Within HSE06, Bi on Ba's site in Ba2Bi2O7 (Imma) (site 4a at 0 0 0) (remark: further charges may be stable) is found to have a (+1/0) donor level above the valence band of 1.42 eV and a (+1/0) donor level below the conduction band of 0.01 eV. Within r2SCAN, the (101) surface plane of CuFeSb (P4/nmm) (Cu-terminated, with Fe beneath) is found to have an azimuthally averaged tensile surface stress of -0.3 N/m.